Calculated properties

According to PET-OMAD-S (machine-learned potential), tetragonal MoGeSi (No. 107) (-3% biaxial strain in the (001) plane) has a V/N of 13.4 Å^3/atom.
At the DFT-PBE level, NbReB (Fmmm) shows a V/N of 12.6 Å^3/atom.
According to LDA (VWN), LiI (Fm-3m) has a calculated bandgap of 4.26 eV. Experiment gives it a band gap of 6.0 eV.
According to CHGNet 0.3.0 (machine-learned potential), Ce2ZrO6 (P-3m1) has a total energy with respect to the Immm structure of 1.90 meV per atom.
According to DFT-PBEsol, cubic Ta3SiC4 (No. 215) has a DOS within ~0.2 eV of EF of 0.545 states/eV per atom.
At the EAM (force field) level, trigonal CuPdCo (No. 164) (+1.5% biaxial strain in the (0001) plane) shows a strain energy per atom of 4.652 meV per atom and a mean in-plane normal stress in the tension-positive convention of 3.746 GPa.
At the AM05 level, Fe5B2Si (I4/mcm) (+1.5% uniaxial strain along [001], other dimensions held) shows a DOS within ~0.4 eV of EF of 0.884 states/eV per atom, a spin polarisation near the Fermi level of -42.25 % and a maximum site-projected spin moment of 2.104 Bohr magnetons.
According to DFT-PBEsol, B1 ScN (-3.6% uniaxial strain along [110], other dimensions held) has a DOS within ~0.2 eV of EF of 0.034 states/eV per atom, a strain energy per atom of 21.12 meV per atom and a tension-positive uniaxial stress of -17.48 GPa.